Computed values

compound  space group  method  lowest direct exciton binding energy [eV]  lowest bright exciton energy [eV]  refractive index at 589 nm including excitonic effects
cubic RbBH4  F-43m  HSE06+BSE  1.484  6.088  1.666